* PbInI<sub>2</sub>Cl (Cmcm): r2SCAN+rVV10 electron mass (along c) 0.40 m_e, electron mass (along b) 0.48 m_e, electron mass (along a) 0.52 m_e